Computed values

Crystal & System & Functional & Remark & C 1s binding energy (referenced to the vacuum level of the adsorbate-free surface, calibrated to one measured line) [eV] \\
\hline
(101) face of alpha-cristobalite SiO$_{2}$ carrying 4.9 hydroxyls per square nanometre as single silanols & C atom (in C8H12HfNO2; bonded to H and 2 O) of the adsorbed product of the step O-Hf(C5H5)(NMe2)2* + HCOOH → O-Hf(C5H5)(NMe2)(O2CH)* + HNMe2 (earlier: HfCp(NMe2)3 binds at O-H and loses NMe2 as HNMe2), at a coverage of 0.61/nm² & r2SCAN ΔSCF on r2SCAN+rVV10 geometries & its lab check passed, but had no case like this; the product may have lower forms; less sure, as electrons probably drifted into a level that the hole pulls down & 294.32 \\